Computed values

According to DFT-PBEsol, the (111) diamond surface with 2/3 ML F and 1/3 ML H coverage at a strain of −1.5% (remark: counted from the hydrogen-terminated face) has a surface stress change of -1.24 N/m. According to our DFT code (LDA), mixed Br/Cl-terminated 3C-SiC(111) (Si face, Br:Cl = 2:1, ε = −2%) (remark: counted from the hydrogen-terminated face) has a surface stress change of -8.81 N/m. According to DFT-PBEsol, the CN-functionalized carbon face of −1%-strained 3C-SiC(111) (remark: counted from the hydrogen-terminated face) has a surface stress change of -2.54 N/m. At the DFT-PBEsol level, F on Si(111) at +2% strain (remark: counted from the hydrogen-terminated face) shows a surface stress change of -0.348 N/m. According to DFT-PBEsol, 1:1:1 CN/H/SiH3-terminated 3C-SiC(111) (C face, ε = +2.2%) (remark: counted from the hydrogen-terminated face) has a surface stress change of -0.749 N/m. At the DFT code (LDA) level, (111)-oriented germanium with 66.7% Cl and 33.3% N surface coverage at +1% strain (remark: counted from the hydrogen-terminated face) shows a surface stress change of 3.06 N/m. At the DFT code (LDA) level, Si(111) with mixed F/NC/P termination (1/3 ML each) under +3% strain (remark: counted from the hydrogen-terminated face) shows a surface stress change of 1.44 N/m. According to our DFT code (LDA), the Si-terminated 3C-SiC(111) surface with 2/3 ML H and 1/3 ML NH2 (remark: counted from the hydrogen-terminated face) has a surface stress change of 0.000492 N/m. At the VASP (PBE) level, the CN-functionalized silicon face of +2.5%-strained 3C-SiC(111) (remark: counted from the hydrogen-terminated face) shows a surface stress change of -2.45 N/m. According to DFT-PBEsol, mixed CH3/H-terminated Ge(111) (CH3:H = 2:1) (remark: counted from the hydrogen-terminated face) has a surface stress change of 0.0133 N/m. According to DFT-PBEsol, the Si(111) surface with 2/3 ML CH3 and 1/3 ML I at a strain of −1.5% (remark: counted from the hydrogen-terminated face) has a surface stress change of -0.628 N/m. At the DFT-PBEsol level, Si-face 3C-SiC(111) terminated with 2/3 ML CN and 1/3 ML Cl (remark: counted from the hydrogen-terminated face) shows a surface stress change of -2.75 N/m. According to DFT-PBEsol, the silicon (111) surface with SH grafted on two-thirds of the sites and SiH3 on the rest (remark: counted from the hydrogen-terminated face) has a surface stress change of -0.291 N/m. At the DFT-PBEsol level, Br on the Si face of 3C-SiC(111) at −2.05% strain (remark: counted from the hydrogen-terminated face) shows a surface stress change of -11.1 N/m. At the DFT-PBEsol level, I/OH-functionalized Si(111) (I:OH = 2:1, ε = +1%) (remark: counted from the hydrogen-terminated face) shows a surface stress change of -0.552 N/m.